First-principles data

CsSc10Te12 (P2/m), species: Cs, start: crystal by DFT (r2SCAN) → mass that it can give off as Cs 6.3 %